DFT results

Task: estimate the rev-vdW-DF2 on r2SCAN+rVV10 geometries result for one Si atom on free-standing monolayer h-BN with a divacancy (remark: barely checked against measurements).
Answer: adsorption energy E_ads at the most favourable site (referenced to the free atom, positive means bound) 8.73 eV

Task: estimate the HSE06 on r2SCAN geometries result for a Zn atom (neighbours O at 1.97, 1.98 and 2.06 Å; H at 1.62 Å; nearest metal Ga at 3.02 Å; 1.62 Å from the defect) at interstitial H (charge -1; as H on metal; nearest metals Zn at 1.6 Å, Zn at 1.7 Å, Ga at 3.2 Å, Ga at 3.2 Å and Ga at 3.5 Å) in amorphous Ga-Zn oxide (Ga:Zn = 1:1) (remark: such values missed their lab check; a learned potential made the glass; usually not the lowest form at this charge; includes a lasting rearrangement of the glass).
Answer: ⁶⁷Zn NMR quadrupolar coupling parameter C_Q -23.7 MHz and η (EFG) 0.62

Task: estimate the PBEsol with a finer k-mesh on r2SCAN+rVV10 geometries result for a shorted VN/BaTiO3/VN ferroelectric capacitor (tetragonal P4mm film, all layers (001)-oriented) (16 cation planes thick, ending in TiO2 below and BaO above, rock-salt VN strained to fit the film, abrupt single-domain model, at the top electrode) (remark: the same calculation in r2SCAN+rVV10 missed its lab check; carriers spilled into the film in r2SCAN+rVV10, so barriers and fields reflect a pinned band edge, not the interface; includes any change in the interface's bonding).
Answer: n-type SBH difference between polarization states (away from minus toward the electrode) -0.41 eV

Task: estimate the rev-vdW-DF2 result for the band of the bend of OH bonded to Si (mixed with the Si-O stretch of OH bonded to Si; the 3rd highest in wavenumber of 3 such; 2 modes per cell) at the reacting site before the step Sn-O-H* + HfCl4 → Sn-O-HfCl3* + HCl (earlier: SnCl4 binds at O-H and loses Cl as HCl, then H2O replaces the grafted group's Cl with OH, releasing HCl (three times)) on hydroxylated (101) face of α-cristobalite SiO2 with 4.9 OH nm⁻² present as single silanols (1.6 nm² supercell) (remark: such values missed their lab check in r2SCAN+rVV10).
Answer: intensity-weighted mean harmonic frequency 863 1/cm

Q: What does transition-state theory with Eckart tunneling on PBE0-D3(BJ)//ωB97X-D3(BJ) (ωB97X-V for some structures) give for the gas-phase ligand exchange MoF6 + In(CH3)3 → Mo(CH3)F5 + In(CH3)2F (remark: not checked against measurements; the pair may be trapped as a complex)?
A: The log10 of the bimolecular rate constant in cm³/(molecule·s) at 100 °C (high-pressure limit) is -20.4, the log10 of the bimolecular rate constant in cm³/(molecule·s) at 200 °C (high-pressure limit) is -19.3, the log10 of the bimolecular rate constant in cm³/(molecule·s) at 300 °C (high-pressure limit) is -18.6 and the log10 of the bimolecular rate constant in cm³/(molecule·s) at 400 °C (high-pressure limit) is -18.1.

Q: What does DFT (r2SCAN) give for an O atom (bonded to 3 In and 1 Ga; 3.83 Å from the defect) at interstitial H (charge -1; as H on metal; nearest metals Ga at 1.7 Å, In at 2.2 Å, In at 2.8 Å, Ga at 2.9 Å and Ga at 3.1 Å) in amorphous ternary oxide containing indium and gallium in a mole ratio of 2 to 1 (remark: not checked against measurements; a learned potential made the glass; the structure isn't a minimum in HSE06; usually not the lowest form at this charge; without the cell's charged background, about 0.2 eV higher per unit of positive charge; with the core hole its sign may differ)?
A: The initial-state ΔBE(O 1s) vs. the O mean in the defect-free film is -0.29 eV and the initial-state O 1s core-level binding energy shift relative to the same atom in the defect-free structure is -0.36 eV.

Task: estimate the DD-PBE0 on HSE06 geometries result for Se on Si's site next to Sn on Si's site in diamond cubic Si in Fd-3m (charge +1, spin 1/2, about C3v symmetry, nucleus: Si with 4 Si at 2.35 to 2.36 Å, 8.15 Å from the atom with the most spin, mean of 3 alike) (remark: probably depends on the cell's size).
Answer: ∫(ρ↑ − ρ↓) dV over the atom's Voronoi cell 0.003 electrons

Q: What does r2SCAN on HSE06 geometries give for Cl on O's site next to Nb on Zr's site in monoclinic ZrO2 in P21/c (charge 0, spin 1, on the O site with 3 Zr at a mean 2.09 Å, about C1 symmetry, nucleus: Nb with 6 O at 2.11 to 2.24 Å and 1 Cl at 2.36 Å, part of the defect and with the most spin) (remark: transition-metal guests' couplings missed their lab check; the orbital term is left out, and may be large; in a test radical the isotropic part was over 25% off the all-electron value)?
A: The dipolar ⁹³Nb hyperfine coupling T (A∥ = A_iso + 2T) is 22.0 MHz.

Q: What does r2SCAN+rVV10 give for one He atom in a-SiO_x with x = 1.5 (simulation cell: Si44O66) (at one cell's bottleneck, in a ring of 7 Si and 6 O atoms, centred 2.16 Å from the nearest atom of the undisturbed glass, closest contact He to O 2.34 Å) (remark: the glass is a bond-switching model)?
A: The diffusion jump length λ is 5.6 Å, the greatest start-to-end displacement of an atom of the glass matrix in the activated hop is 0.0 Å, the activation energy for that single hop out of the shallower well (coarser computational settings) is 0.29 eV and the single-hop migration barrier from the deeper site (coarser settings) is 0.35 eV.

Q: What does r2SCAN ΔSCF give for a vacancy–lanthanum defect pair (VO–LaHf) in HZO (HfZrO4) in Pc (polar orthorhombic phase, Hf and Zr in alternate (001) planes, charge +1, on the O site with 2 Hf at 2.04 to 2.13 Å and 1 Zr at 2.17 Å, atom: O with 2 Zr at 2.11 to 2.24 Å, 1 Hf at 2.15 Å and 1 La at 2.44 Å, 2.4 Å from the defect) (remark: such values missed their lab check)?
A: The O 1s XPS chemical shift vs. the equivalent site in the defect-free crystal is -0.29 eV, the O 1s core-level shift with respect to the site-averaged pristine bulk value is -0.06 eV, the initial-state component of the oxygen 1s XPS chemical shift, referenced to the same crystallographic site in the defect-free host is -0.22 eV and the final-state term of the O 1s CLS (referenced to the equivalent site in the defect-free bulk) is -0.07 eV.

Q: What does rev-vdW-DF2 give for the reaction Ru(Me-amd)2(CO)2* → Ru(Me-amd)(CO)2* + Me-amd* on Ru(10-15) precovered with 11.8 H per nm² (1.69 nm² cell, Me-amd: N,N'-dimethylacetamidinate) (remark: this method missed its lab check on clean surfaces' barriers; the barrier may be far too high, as the path may not begin at the reactant's lowest pose; the saddle has no imaginary mode on a rigid slab; any barrier to entering the layer is left out)?
A: The saddle-point energy with respect to the gaseous reactant is -3.64 eV.

Q: What does DFT (r2SCAN) give for a Ga atom (bonded to 5 O; 3.17 Å from the defect) at an O vacancy (charge +2; the missing O was bonded to 1 In and 2 Ga; nearest metals Ga at 1.7 Å, Ga at 1.8 Å, In at 2.1 Å, Ga at 2.9 Å and Ga at 3.2 Å) in amorphous ternary oxide containing indium and gallium in a mole ratio of 1 to 1 (remark: not checked against measurements; a learned potential made the glass; includes a lasting rearrangement of the glass; without the cell's charged background, about 0.2 eV higher per unit of positive charge; with the core hole its sign may differ)?
A: The initial-state ΔBE(Ga 1s) vs. the Ga mean in the defect-free film is 0.15 eV and the initial-state Ga 1s core-level binding energy shift relative to the same atom in the defect-free structure is -0.09 eV.

Q: What does harmonic transition-state theory on optB88-vdW//rev-vdW-DF2 give for cleavage of Al(C2H5)Br* into Al(C2H5)* + Br* on a D0₂₃ ZrAl3(110) slab terminated by Al (remark: the same calculation in rev-vdW-DF2 missed its lab check on barriers)?
A: The 200 °C forward rate constant, log10(k/s⁻¹) is 11.6, the 300 °C forward rate constant, log10(k/s⁻¹) is 11.8, the 400 °C forward rate constant, log10(k/s⁻¹) is 11.9 and the log10 of the reverse rate coefficient in s⁻¹ per surface site at 300 °C, for unit coverages of the reacting species is 11.3.

Task: estimate the DD-PBE0 result for interstitial O in amorphous In-Ga-Zn oxide (In:Ga:Zn = 4:1:1) (at a site where it rests at charge 0 as a peroxide ion, with O bonded to In at 2.32 Å, In at 2.35 Å, Zn at 2.49 Å, and O bonded to In at 2.24 Å, In at 2.27 Å, In at 2.62 Å) (remark: a learned potential made the glass; not checked against measurements, and a related check on crystals missed; a single hole may be bound too weakly; one site in one model; includes a lasting rearrangement of the glass).
Answer: effective electron–electron correlation energy U -1.05 eV

Task: estimate the rev-vdW-DF2 result for Cu(iPr-amd) adsorbed on Al/Cu-terminated η2-CuAl(001) (axes b < c < a) (iPr-amd: N,N'-diisopropylacetamidinate) (remark: this method missed its lab check).
Answer: surface binding energy of the adsorbate, E_b (negative if bound) -4.29 eV and formation energy taking Cu(s), CH4(g), NH3(g) and H2(g) as the reference states 5.29 eV

Task: estimate the PBE0-D3(BJ)//ωB97X-D3(BJ) result for gas-phase loss of pyridine from NbCl5(py) (py: pyridine) (remark: not checked against measurements).
Answer: bond dissociation energy (BDE) at 0 K 1.11 eV